Calculated properties

| Compound | Symmetry | System | Method | Remark | ³⁵Cl isotropic hyperfine coupling constant [MHz] | b(³⁵Cl) (with A∥ = a + 2b) [MHz] |
|---|---|---|---|---|---|---|
| 4H-silicon carbide | P6_3mc | scandium-chlorine pair (Sc_Si–Cl_C), 4H polytype, charge +1, spin 1/2, on the quasi-cubic site of C and the quasi-cubic site of Si, about Cs symmetry, nucleus: Cl with 3 Si at 2.24 to 2.53 Å and 1 Sc at 2.49 Å, part of the defect, 2.53 Å from the atom with the most spin | DD-PBE0 on HSE06 geometries | the isotropic part lacks core polarization | 85.4 | 1.50 |
| alpha-alumina | - | zirconium-chlorine pair (Zr_Al–Cl_O), charge +1, spin 1/2, about C1 symmetry, nucleus: Cl with 3 Al at 2.13 to 2.27 Å and 1 Zr at 2.39 Å, part of the defect, 2.39 Å from the atom with the most spin | HSE06 | the isotropic part lacks core polarization; in a test radical the isotropic part was over 25% off the all-electron value | -1.48 | 1.20 |